First-principles data

Task: estimate the HSE06@PBE result for W2TeO9 in Cmmm, orthorhombic (+3% shear strain between [100] and [001]).
Answer: theoretical band gap 2.23 eV

Q: What does SCAN give for ScAuSi in P-6m2, hexagonal (-0.5% biaxial strain in the (0001) plane)?
A: The theoretical band gap is 0.00 eV.

Task: estimate the DFT-PBEsol result for LaTaCoAu in Amm2, orthorhombic (on the lattice of LaHfCoAu).
Answer: theoretical band gap 0.00 eV

Task: estimate the DFT-HSE06 result for InScAl2N4 in P3m1, trigonal (at 6 GPa).
Answer: theoretical band gap 2.78 eV